DFT results

- HgBe7Te8 (P-42m): r2SCAN highest longitudinal piezoelectric stress constant 0.17 C/m2, d_33,max 2.0 pC/N, maximum longitudinal piezoelectric voltage coefficient 23.7 mV m/N, largest shear piezoelectric strain constant 3.8 pC/N, d_h 0.0 pC/N, maximum thickness-extensional electromechanical coupling k_t² 0.3 %